Calculations on Be_Ga in beta-gallium(III) oxide in C2/m (tetrahedrally coordinated Ga site, charge state -1) with r²SCAN yield a smallest eigenvalue of the on-site force-constant matrix of Be of 7.0 eV/Å², an intermediate principal on-site spring constant k_mid of beryllium of 12.2 eV/Å² and an on-site force constant of Be along the stiffest direction of 15.4 eV/Å².

Calculations on Be_B in boron nitride in F-43m (in the q = -1 charge state) with r²SCAN yield a Be self-force constant (same in all directions) of 23.2 eV/Å².

Calculations on Be_Ge in zincblende GeSi (modeled as ordered, charge state q = -2) with r²SCAN yield a Be self-force constant (same in all directions) of 9.7 eV/Å².

With HSE06, we obtain for Be on Si's site in 3C-SiC in F-43m (charge -1, 1 unpaired electron) (remark: its small supercell probably lowers the symmetry; from a small supercell, whose images affect the defect strongly) a smallest eigenvalue of the on-site force-constant matrix of Be of 6.6 eV/Å², an intermediate principal on-site spring constant k_mid of beryllium of 13.1 eV/Å² and an on-site force constant of Be along the stiffest direction of 13.2 eV/Å².